Computed values

With MACE-MPA-0+D3(BJ) (machine-learned potential), we obtain for monoclinic SnZrS2Se2 in Pm, monoclinic a lowest optical phonon frequency at Γ (imaginary shown as negative) of 57.83 1/cm. Calculations on trigonal ordered Mg0.25Cd0.25Zn0.5O in P3m1, trigonal with MACE-MPA-0 (machine-learned potential) yield a lowest optical phonon frequency at Γ (imaginary shown as negative) of 49.10 1/cm. Calculations on hexagonal MoZrN2 in P-6m2, hexagonal with DFT-PBEsol yield a lowest optical phonon frequency at Γ (imaginary shown as negative) of 175.7 1/cm. Calculations on PdNi5 in C2/m with PET-OMat-S (machine-learned potential) yield a lowest optical phonon frequency at Γ (imaginary shown as negative) of 96.84 1/cm.